Computed values

crystal  space group  system  method  surface energy γ [J m⁻²]  measured
Mn4Pt10ZnGe  P2/m  (210) surface  DFT-r2SCAN  1.59  -
orthorhombic P1 Rh1 Zr1  Pnma, #62  (013) face  DFT-r2SCAN  2.02  -
triclinic Ag7 Au1 Pd4  P1, #1  (100) face  r2SCAN+rVV10  1.40  -
A15 W  -  (100) face  DFT-r2SCAN  3.61  W (Im-3m): mean surface energy 2.9 J/m² (crystal-vapor)